[rev-vdW-DF2] H-elimination step cyclo[C(CCH)CHCHCHCH]* → cyclo[C(CCH)CCHCHCH]* + H* on an IrAl(110) slab with Al/Ir termination: dTS(C-H), breaking bond = 1.53 Å, TS imaginary mode frequency with a frozen slab (absolute value) = 822 cm^-1, net Bader charge of the adsorbate at the transition state = -1.38 e, ΔE_ZPE‡ for the forward reaction = -0.15 eV
[rev-vdW-DF2] the reaction CH3O* → HCHO* + H* on Mo(111): dTS(C-H), breaking bond = 1.58 Å, TS imaginary mode frequency with a frozen slab (absolute value) = 1013 cm^-1, net Bader charge of the adsorbate at the transition state = -0.94 e, ΔE_ZPE‡ for the forward reaction = -0.18 eV
[rev-vdW-DF2] the reaction Ru(tmm)(CO)3* → Ru(CH2C(CH)CH2)(CO)3* + H* on Ru(0001) precovered with 5.0 O per nm², 1.59 nm² cell, tmm: trimethylenemethane: dTS(C-H), breaking bond = 1.59 Å, TS imaginary mode frequency with a frozen slab (absolute value) = 769 cm^-1, net Bader charge of the adsorbate at the transition state = -0.62 e, ΔE_ZPE‡ for the forward reaction = -0.13 eV
[rev-vdW-DF2] CH3CHC(O)CHCHCHC* → CH3CHC(O)CCHCHC* + H* on Ir(111): dTS(C-H), breaking bond = 1.49 Å, TS imaginary mode frequency with a frozen slab (absolute value) = 748 cm^-1, net Bader charge of the adsorbate at the transition state = -0.65 e, ΔE_ZPE‡ for the forward reaction = -0.16 eV
[rev-vdW-DF2] C2H2* → CHC* + H* on Rh(211): dTS(C-H), breaking bond = 1.55 Å, TS imaginary mode frequency with a frozen slab (absolute value) = 759 cm^-1, net Bader charge of the adsorbate at the transition state = -0.45 e, ΔE_ZPE‡ for the forward reaction = -0.15 eV
[rev-vdW-DF2] CH3O* dissociation to HCHO* and H* on Mo/Si-terminated t-MoSi2(110): dTS(C-H), breaking bond = 1.66 Å, TS imaginary mode frequency with a frozen slab (absolute value) = 670 cm^-1, net Bader charge of the adsorbate at the transition state = -1.23 e, ΔE_ZPE‡ for the forward reaction = -0.14 eV
[rev-vdW-DF2] the reaction Co(CH2CHCH2)* → Co(CH2CHCH)* + H* on Co(0001): dTS(C-H), breaking bond = 1.69 Å, TS imaginary mode frequency with a frozen slab (absolute value) = 812 cm^-1, net Bader charge of the adsorbate at the transition state = -0.38 e, ΔE_ZPE‡ for the forward reaction = -0.16 eV
[rev-vdW-DF2] elementary step CH3CCH3* + O* → CH3CCH2* + OH* on W(110): dTS(C-H), breaking bond = 1.49 Å, length of the forming H-O bond in the transition state = 1.28 Å, TS imaginary mode frequency with a frozen slab (absolute value) = 1424 cm^-1, net Bader charge of the adsorbate at the transition state = -1.76 e, ΔE_ZPE‡ for the forward reaction = -0.11 eV
[rev-vdW-DF2] surface reaction CpH_ads → Cp_ads + H_ads on Al3Ta(110) with Al termination: dTS(C-H), breaking bond = 1.41 Å, TS imaginary mode frequency with a frozen slab (absolute value) = 1035 cm^-1, net Bader charge of the adsorbate at the transition state = -0.56 e, ΔE_ZPE‡ for the forward reaction = -0.17 eV
[rev-vdW-DF2] reaction Co(acac)* → Co(CH3C(O)CHC(CH2)O)* + H* on Si-terminated CoSi2(111), acac: acetylacetonate: dTS(C-H), breaking bond = 1.58 Å, TS imaginary mode frequency with a frozen slab (absolute value) = 1137 cm^-1, net Bader charge of the adsorbate at the transition state = -1.19 e, ΔE_ZPE‡ for the forward reaction = -0.18 eV
[rev-vdW-DF2] *CH3CHCH → *CH2CHCH + *H on theta-CuAl2(001) (Al-terminated): dTS(C-H), breaking bond = 1.76 Å, TS imaginary mode frequency with a frozen slab (absolute value) = 678 cm^-1, net Bader charge of the adsorbate at the transition state = -2.18 e, ΔE_ZPE‡ for the forward reaction = -0.17 eV